{"compound": "Na4CsH5", "space_group": "C2/m, No. 12", "method": "HSE06 hybrid DFT", "theoretical band gap Eg [eV]": 3.60}
{"compound": "Bi2Sr4O", "space_group": "I4/mmm, No. 139", "method": "PBEsol+D3", "theoretical band gap Eg [eV]": 0.87}
{"compound": "Ga2BaB2O7", "space_group": "R32, No. 155", "method": "DFT (PBEsol)", "theoretical band gap Eg [eV]": 3.94}
{"compound": "IrTaHf2O8", "space_group": "Cmm2, No. 35", "method": "mBJ", "theoretical band gap Eg [eV]": 1.77}
{"compound": "MoCrV10", "space_group": "C2/m, No. 12", "method": "HSE06 hybrid DFT", "remark": "doubtful: it relaxed to a cell whose proportions differ from the given one's by over 8%", "theoretical band gap Eg [eV]": 0.00}
{"compound": "Pb5Se4Te", "space_group": "C2/m", "system": "+1.5% uniaxial strain along [001]", "method": "BLYP", "theoretical band gap Eg [eV]": 0.66}
{"compound": "K2HSeI", "space_group": "P21/m", "method": "DFT (PBEsol)", "theoretical band gap Eg [eV]": 3.01}
{"compound": "Co5Ta", "space_group": "Cmmm, No. 65", "method": "PBEsol+DMFT", "theoretical band gap Eg [eV]": 0.00}
{"compound": "ZnCd3Te4", "space_group": "Amm2, No. 38", "system": "+1.5% axial strain in the [100] direction", "method": "DFT-LDA", "theoretical band gap Eg [eV]": 0.45}
{"compound": "CoIrBaB2", "space_group": "I-4m2, No. 119", "method": "HSE06 hybrid DFT", "theoretical band gap Eg [eV]": 0.00}
{"compound": "InGa4Sb2P3", "space_group": "Cm", "method": "HSEsol", "theoretical band gap Eg [eV]": 1.14}
{"compound": "HgSc2Se4", "space_group": "P-42m", "system": "on the lattice of HgGa2Se4", "method": "B1WC", "theoretical band gap Eg [eV]": 1.56}